When gaseous Zn(acac)2 (name: bis(acetylacetonato)zinc) is calculated with G0W0@ωB97X-D3(BJ)//ωB97X-D3(BJ) (remark: not checked against measurements), the binding energy of occupied level 14 (counted from the highest, with levels of like energy grouped) is 14.9 eV, the binding energy of occupied level 15 (counted from the highest, with levels of like energy grouped) is 15.0 eV, the binding energy of occupied level 16 (counted from the highest, with levels of like energy grouped) is 15.4 eV, the binding energy of occupied level 17 (counted from the highest, with levels of like energy grouped) is 15.5 eV, the binding energy of occupied level 18 (counted from the highest, with levels of like energy grouped) is 16.1 eV and the binding energy of occupied level 19 (counted from the highest, with levels of like energy grouped) is 16.1 eV.
We ran G0W0@ωB97X-D3(BJ)//ωB97X-D3(BJ) on gaseous Ga(EtCp)Me2 (name: (ethylcyclopentadienyl)dimethylgallium) (remark: not checked against measurements) and found that its binding energy of occupied level 14 (counted from the highest, with levels of like energy grouped) is 20.2 eV, its binding energy of occupied level 15 (counted from the highest, with levels of like energy grouped) is 21.7 eV, its binding energy of occupied level 16 (counted from the highest, with levels of like energy grouped) is 22.0 eV, its binding energy of occupied level 17 (counted from the highest, with levels of like energy grouped) is 22.2 eV, its binding energy of occupied level 18 (counted from the highest, with levels of like energy grouped) is 24.7 eV and its binding energy of occupied level 19 (counted from the highest, with levels of like energy grouped) is 25.2 eV.